Si [C2/m], neutral Va$_\text{Si}$ center (site 3 of 4), vs. pure elements, 48 atoms/cell by r2SCAN meta-GGA (remark: doubtful: it includes the strain energy of another functional's geometry) → formation energy E$_{f}$ 3.37 eV
beta-Nb$_{2}$N [P$\bar{3}$1m], neutral Va$_\text{N}$ center (site 2 of 2), Nb-rich environment, 27 atoms per supercell by DFT (PBEsol) → formation energy E$_{f}$ 0.99 eV
Al1 B4 Ir4 Zn1 [C2/m], neutral Va$_\text{Ir}$ center (site 1 of 2), vs. pure elements, 30 atoms/cell by r2SCAN meta-GGA (remark: doubtful: it includes the strain energy of another functional's geometry) → formation energy E$_{f}$ 2.85 eV
WMoSe4 [P-6m2], neutral Mo vacancy, under -1.2% of biaxial strain in the (0001) plane, 24-atom cell, from the pure elements by optB86b-vdW (remark: doubtful: it includes the strain energy of another functional's geometry) → formation energy E$_{f}$ 4.95 eV